We ran PBEsol on HSE06 geometries on Ca_i in diamond cubic Si (charge +1, spin 1/2, about C3v symmetry, nucleus: Si with 4 Si at 2.36 Å, 7.07 Å from the atom with the most spin, mean of 3 alike) (remark: probably depends on the cell's size; the isotropic part lacks core polarization) and found that its ²⁹Si isotropic hyperfine coupling constant is -17.6 MHz and its anisotropic ²⁹Si hyperfine constant b (A∥ = a + 2b) is -0.09 MHz.